Compound & Symmetry & System & Method & Computed band gap [eV] \\
\hline
Sn2GeSiO8 & Cmm2 & - & revTPSS & 1.7 \\
ordered HfSe0.75S1.25 & Cm & - & PBE0@PBE & 2.1 \\
portlandite CaH2O2 & - & - & GW (G₀W₀@LDA) & 7.0 \\
Ag1 Al5 Se8 & F-43m & - & HSE06@PBE & 1.4 \\
Hf1 Pt1 Se4 & P2/m & at 8 gigapascals & optB88-vdW & 0.0 \\
C5 Nb3 Si3 & Cm & - & DFT-PBEsol & 0.0 \\
kieserite-type MgH2SeO5 & C2/c & under uniaxial strain of -1.5% in the [010] direction & HSE06@PBE & 5.4 \\
B2 Fe1 Mo1 & Pmc21 & at the lattice parameters of CrFeB2 & DFT-PBE & 0.0 \\